Crystal  Space group  Case  Functional  Remark  Surface energy [J m-2]
Pt4CuGa  C2/m  (110) surface, 10.8 Å film  GGA-PBEsol  -  1.96
Mg2PtPd3 intermetallic  Cmmm, #65  (1 0 0)-oriented surface, d_slab = 8.0 Å  GGA-PBEsol  -  1.68
Pd5Ag4Zn intermetallic  P4/mmm, #123  (1 1 0)-oriented surface, d_slab = 6.0 Å  PET-OMAD-S (machine-learned potential)  -  1.44
indium gallium telluride In2GaTe3  C2/m, #12  (1 0 0)-oriented surface, d_slab = 6.4 Å  MACE-MPA-0 (machine-learned potential)  -  0.26
magnesium nickel germanide MgNi6Ge6  P6/mmm, #191  (10-11)-oriented surface, d_slab = 3.8 Å  HISS  doubtful: it includes the strain energy of another functional's geometry  1.34
TiCoAl2 intermetallic  R-3m, #166  (11-20)-oriented surface, d_slab = 4.1 Å  r2SCAN+rVV10  doubtful: it includes the strain energy of another functional's geometry  1.81
Ni2Sr2As2N (0 1 0)  C2/m, #12  d_slab = 9.9 Å  PET-OMat-S (machine-learned potential)  -  0.86
wolframite-type MgMoO4  P2/c  (010) surface, 17.1 Å film  HSE06 hybrid DFT  -  0.42